Simulation summary

Crystal; Case; Functional; Remark; Lower limit of log10 of the uptake rate on Ru(0001) over that on hydroxylated cristobalite (150 °C); Upper limit of log10 of the uptake rate on Ru(0001) over that on hydroxylated cristobalite (150 °C)
bare Ru(0001) versus α-cristobalite SiO2(101) with 4.9 single silanols per nm²; initial uptake of bis(cyclopentadienyl)ruthenium with no inhibitor, precursor supplied at 10 Pa; transition-state theory on r2SCAN+rVV10 (no better than guessing on published processes); "this method missed its lab check on sticking probabilities; first steps on ideal surfaces, not a film's selectivity; the limits are for a further step that takes 1 s or no time; this approach missed its lab check on selectivity; uptake on Ru(0001) may be too high"; 17.2; 23.0